Calculated properties

Sr2CeO4 in Pbam, gap: HSE06, wavelength: 589, thickness: 500 by an independent-particle absorption spectrum (r²SCAN+U, shifted to HSE06's gap) -> theoretical height of the onset of absorption above the band gap 0.10 eV, refractive index at 589 nm 1.98, birefringence at 589 nm 0.052
rutile GeO2 in P42/mnm, gap: G0W0, wavelength: 589, thickness: 500 by an independent-particle absorption spectrum (r²SCAN, shifted to G0W0's gap) -> theoretical height of the onset of absorption above the band gap 0.83 eV, refractive index at 589 nm 1.90, birefringence at 589 nm 0.073 [lab value: refractive index = 2.05 (tetragonal, rutile); GeO2 (hexagonal, P3121): size of the birefringence = 0.04]